DFT results

O vacancy with added N near the amorphous Al2O3/amorphous In3GaZn2O8 interface (at a depth of 5.2 Å in amorphous Al2O3 from interface 1) was studied in DFT-r2SCAN (remark: one site in one model; one charge is only metastable; the same calculation in HSE06 missed its lab check), where its E(0/-1) − E_V, with E_V of amorphous In3GaZn2O8 equals 1.20 eV.
interstitial O near the interface of amorphous HfO2 on amorphous In3GaZn2O8 (5.8 Å into the amorphous In3GaZn2O8 from interface 2, bonded to 1 O at charge +2, bonded to 1 Ga + 2 In + 1 Zn at charge -2) was studied in DFT-r2SCAN (remark: one site in one model; one charge is only metastable; the glass itself may hold the carrier; the defect moves or rebonds away from this site; not converged with the cell's size; the same calculation in HSE06 missed its lab check), where its E(+1/0) − E_V, with E_V of amorphous In3GaZn2O8 equals -0.15 eV.